Computed values

formula  symmetry  system  theory  remark  result
Ca<sub>2</sub>Cu<sub>4</sub>GaSi<sub>3</sub>  P-4m2  neutral Si-site vacancy (4-fold site), relative to the pure elements, supercell of 30 atoms  r²SCAN  doubtful  defect formation enthalpy ΔH<sub>f</sub> 1.5 eV
Au<sub>6</sub>CuSn<sub>12</sub>  R-3  (11-20) surface plane, 12.1-Å-thick slab  GGA-PBEsol  -  work function Φ 4.2 eV
Mg7TiH16  Fm-3m  neutral Mg vacancy (site 1 of 2), 24-atom cell  BLYP  doubtful  DOS spin polarization near E<sub>F</sub> 39.74 %
Sc<sub>2</sub>Pt<sub>4</sub>AlGe  Amm2  -  GGA-PBEsol  -  average volume per atom 16 Å3/atom
Zr2TaSe6  -  sheet  r2SCAN+SOC  -  work function Φ 5.1 eV
Cd2Hg4S3Se3  Cm  -  GGA-PBEsol  -  reflectivity R(λ = 589 nm) 29.88 %; refractive index n (λ = 589 nm) 3.105; extinction coefficient k at 589 nm 0.928; refractive index n (λ = 193 nm) 2.204; extinction coefficient k at 193 nm 1.445
Pt<sub>2</sub>Pd<sub>3</sub>Cu  P4/mmm  neutral Pt-site vacancy, relative to the pure elements, supercell of 54 atoms  HSE  doubtful: it includes the strain energy of another functional's geometry  defect formation enthalpy ΔH<sub>f</sub> 1.3 eV
Cd3Zn4O7  Cm  Mg substituting for Zn (site 1 of 4), 1 in 12  r²SCAN  -  ΔE<sub>sub</sub> -2.4 eV